Simulation summary

formula	system	functional	bromine–silicon–iodine angle [deg]	chlorine–silicon–hydrogen angle [deg]	chlorine–silicon–iodine angle [deg]	hydrogen–silicon–iodine angle [deg]
gaseous SiHClBrI⁻	doublet, anion of: bromochloroiodosilane	ωB97X-D3(BJ)	154	102	100	95